Simulation summary

- MgTi2Ir2, slab cut parallel to the (101) plane, thickness: approx. 11 Å, indexing: ordered cell, substitution: Co for outermost Ir: HSE06 density of states within about 0.2 eV of the Fermi energy 0.487 states/eV per atom
- Zn2Si33C35 (P1), middle one of the dopant pairs: r²SCAN+rVV10 (remark: doubtful: the moment doesn't fit the electron count, so bands are partly filled on this k-mesh) total spin magnetic moment of the cell 3.887 μ_B, maximum local spin moment 0.317 μ_B